L12 ScRh<sub>3</sub> (110) on top of rhombohedral Sb (0001) was studied in r²SCAN+rVV10, where its work of separation equals 2.78 J/m², its shortest distance across equals 2.53 Å and its contact potential equals 0.180 eV.